Computed values

| Formula | Symmetry | System | Theory | Remark | Result |
|---|---|---|---|---|---|
| Li5CuO2S | P4/mmm | As substituting for S, 1 in 4 | r²SCAN+rVV10 | doubtful | net spin moment of the cell 0.333 μB; largest spin moment on one atom 0.112 μB |
| Ge2SiN4 | I-42d | neutral Si vacancy, 28-atom cell | DFT-PBE | - | net spin moment of the cell 4.001 μB; largest spin moment on one atom 0.486 μB |
| ordered BiSbSe0.5S0.5Te2 | - | neutral Te vacancy (V_Te) (site 2 of 4) in a sheet, 20 atoms/cell | AM05 | doubtful | net spin moment of the cell 0.201 μB; largest spin moment on one atom 0.057 μB |
| In$_{2}$GaAlN$_{4}$ | I$\bar{4}$ | Hg$_{\mathrm{Ga}}$ center, substitution level 1/4 | DFT-r2SCAN | doubtful | net spin moment of the cell 0.333 μB; largest spin moment on one atom 0.063 μB |
| calcite-type InBO$_{3}$ | - | neutral Vac$_{\mathrm{B}}$ center, 40-atom supercell | DFT (LDA) | - | net spin moment of the cell 3 μB; largest spin moment on one atom 0.732 μB |
| TiP$_{2}$S$_{6}$ | Fdd2 | neutral Ti$_{\mathrm{i}}$ center, 36-atom supercell | DFT-PBE | - | net spin moment of the cell 1.904 μB; largest spin moment on one atom 1.012 μB |
| cubic Cs$_{2}$ZrI$_{6}$ | - | Sb$_{\mathrm{Zr}}$ center, substitution level 1/4 | DFT-PBEsol | doubtful: the moment doesn't fit the electron count, so bands are partly filled on this k-mesh | net spin moment of the cell 0.502 μB; largest spin moment on one atom 0.061 μB |
| AlB$_{6}$N$_{7}$ | R3 | C$_{\mathrm{N}}$ center (site 2 of 3), substitution level 1/28 | vdW-DF-cx | - | net spin moment of the cell 1 μB; largest spin moment on one atom 0.494 μB |
| MgZnF$_{4}$ | Cmmm | neutral Vac$_{\mathrm{Mg}}$ center, biaxially strained by -2% in the (001) plane (tetragonal {001}), cell of 24 atoms | DFT (LDA) | - | net spin moment of the cell 2 μB; largest spin moment on one atom 0.239 μB |
| YPtSb | F-43m | V substituting for Y, 25% V | DFT-PBEsol | - | net spin moment of the cell 1.969 μB; largest spin moment on one atom 1.921 μB |
| zinc blende CdSe | F$\bar{4}$3m | neutral Vac$_{\mathrm{Cd}}$ center, 32-atom supercell | DFT-PBE | doubtful: the moment doesn't fit the electron count, so bands are partly filled on this k-mesh | net spin moment of the cell 0.723 μB; largest spin moment on one atom 0.047 μB |
| rutile TiO2 | P42/mnm | neutral Ti vacancy, 24-atom cell | mBJ | - | net spin moment of the cell 4 μB; largest spin moment on one atom 0.707 μB |
| CdCr$_{2}$Se$_{4}$ spinel | - | neutral Se$_{\mathrm{i}}$ center, 28-atom supercell | DFT-PBEsol | doubtful: the moment doesn't fit the electron count, so bands are partly filled on this k-mesh | net spin moment of the cell 23.89 μB; largest spin moment on one atom 2.985 μB |
| CaFCl | P6$_{3}$/mmc | La$_{\mathrm{Ca}}$ center, substitution level 1/8 | DFT-PBEsol | doubtful: the moment doesn't fit the electron count, so bands are partly filled on this k-mesh | net spin moment of the cell 0.773 μB; largest spin moment on one atom 0.347 μB |
| Mg5ZnO6 | C2/m | Cu substituting for Mg (site 2 of 3), 10% Cu | DFT (LDA) | - | net spin moment of the cell 1 μB; largest spin moment on one atom 0.562 μB |
| Sb$_{2}$Se$_{3}$ | Pnma | Ti$_{\mathrm{Sb}}$ center (6-fold site), Ti doping level: 12.5% | DFT-PBE | - | net spin moment of the cell 1 μB; largest spin moment on one atom 0.621 μB |
| Sb$_{2}$Se$_{2}$Te | - | Bi$_{\mathrm{Te}}$ center in a sheet, substitution level 1/7 | DFT-PBE | doubtful | net spin moment of the cell 0.479 μB; largest spin moment on one atom 0.050 μB |
| ScInN$_{2}$ | R$\bar{3}$m | C$_{\mathrm{N}}$ center (next to 6 In), C doping level: 6.25% | DFT-PBEsol | doubtful | net spin moment of the cell 0.001 μB; largest spin moment on one atom 0.000 μB |
| WMoS$_{3}$Se | P3m1 | Nb$_{\mathrm{W}}$ center (site 1 of 2), Nb doping level: 16.7% | PBE+D3(BJ) | doubtful | net spin moment of the cell 0.196 μB; largest spin moment on one atom 0.037 μB |
| orthorhombic MgSiN$_{2}$ | Pna2$_{1}$ | Al$_{\mathrm{Si}}$ center, Al doping level: 25% | DFT (LDA) | doubtful | net spin moment of the cell 0.384 μB; largest spin moment on one atom 0.023 μB |
| MgV$_{2}$O$_{6}$ | C2/m | neutral Va$_{\mathrm{O}}$ center (3-fold site), 27-atom supercell | DFT-PBE | - | net spin moment of the cell 2 μB |
| half-Heusler ScPdSb | - | Ti$_{\mathrm{Sc}}$ center, substitution level 1/8 | DFT-PBEsol | doubtful | net spin moment of the cell 0.315 μB; largest spin moment on one atom 0.134 μB |
| Co3O4 | Fd-3m | neutral Co vacancy (6-fold site), 28-atom cell | DFT-PBEsol | not the ground state; doubtful: the moment doesn't fit the electron count, so bands are partly filled on this k-mesh | net spin moment of the cell 12.54 μB; largest spin moment on one atom 2.323 μB |
| B2 CoFe | Pm$\bar{3}$m | neutral Vac$_{\mathrm{Co}}$ center, 32-atom supercell | DFT-PBE | - | net spin moment of the cell 71.69 μB; largest spin moment on one atom 2.891 μB |
| rutile MgF2 | P42/mnm | O substituting for F, 1 in 16 | PBE+D3(BJ) | - | net spin moment of the cell 1 μB; largest spin moment on one atom 0.963 μB |
| Ba$_{2}$F$_{2}$BrCl | P4mm | Se$_{\mathrm{Cl}}$ center, substitution level 1/4 | DFT-PBE | - | net spin moment of the cell 0.998 μB; largest spin moment on one atom 0.483 μB |
| chalcopyrite CuInSe$_{2}$ | - | Ti$_{\mathrm{In}}$ center, substitution level 1/8 | DFT-PBEsol | - | net spin moment of the cell 0.926 μB; largest spin moment on one atom 0.603 μB |
| ScGa2Al3N6 | Cm | neutral N vacancy (site 2 of 6), 36-atom cell | r²SCAN+rVV10 | doubtful | net spin moment of the cell 0.980 μB |
| cubic perovskite RbVF$_{3}$ | - | W$_{\mathrm{V}}$ center, substitution level 1/8 | DFT-r2SCAN | - | net spin moment of the cell 0.926 μB; largest spin moment on one atom 2.677 μB |
| GaAl3N4 | P-43m | neutral Ga vacancy, 32-atom cell | DFT-PBE | - | net spin moment of the cell 3 μB; largest spin moment on one atom 0.627 μB |
| BaSrTi$_{2}$O$_{6}$ | Pm | Fe$_{\mathrm{Ti}}$ center, substitution level 1/8 | PBEsol+U | - | net spin moment of the cell 4 μB; largest spin moment on one atom 3.578 μB |
| sinoite (Si$_{2}$N$_{2}$O) | - | Al$_{\mathrm{Si}}$ center, substitution level 1/12 | DFT-PBEsol | doubtful | net spin moment of the cell 0.185 μB; largest spin moment on one atom 0.025 μB |